At the HSE06 level, Al3AsSb2 (I-4m2, no. 119) shows a volume per atom of 27 Å³ per atom.

At the optB86b-vdW level, a (100)-oriented surface of CaIrPtSi2 (P4/nmm, no. 129) (slab thickness = 4.1 Å) shows an average DOS within approximately ±0.2 eV of the Fermi level of 0.323 states/eV per atom.

At the r2SCAN level, a neutral Y-site vacancy in Y2Cu2Ga (C2/m, no. 12) (35 atoms/cell) shows an average DOS within approximately ±0.4 eV of the Fermi level of 0.652 states/eV per atom.

According to SevenNet-l3i5 (machine-learned potential), P on the Se site (next to 1 Cd, 2 In and 1 Li) in LiCdInSe3 (Cm, no. 8) (1 out of 18) has an energy of substitution of 1.5 eV.

According to BEEF-vdW, a neutral H interstitial in Ga3S4 (I41/amd) (28-atom cell, S-rich) (remark: doubtful: it includes the strain energy of another functional's geometry) has an energy of formation of 0.8 eV.

According to MACE-MPA-0 (machine-learned potential), MgAgPdAl2 (P-1, no. 2) has an incompressibility of 74 GPa.

According to r2SCAN, Ta3V2Pd (Cmmm, no. 65) has a ρ of 13.06 g cm⁻³, an average nearest-neighbor distance ⟨d_NN⟩ of 2.666 Å, an a of 4.608 Å, a b-axis lattice constant of 13.04 Å, a lattice constant c of 3.179 Å and an avg. distance from V to its 8 NNs of 2.727 Å.

At the HSE06 level, a (001) film of TiPd2 (about 9 Å thick, with Au for the outermost Pd) shows an E_vac − E_F of 5.2 eV.